With ωB97M-V//r²SCAN+rVV10, we obtain for the reaction O-H* + hexyne → O-(hexyne·H)* (hexyne = 3-hexyne) on methylated amorphous SiO2 (a model of SiOCH), with 2.8 Si-CH3 and 1.4 OH per nm² (1.45 nm² cell) (remark: r2SCAN+rVV10 missed its lab check on barriers; one patch of a glass that a learned potential made; the slab may have a lower form) an activation barrier (from the adsorbed state) of 2.19 eV and a transition-state energy (relative to the separated reactants) of 1.40 eV.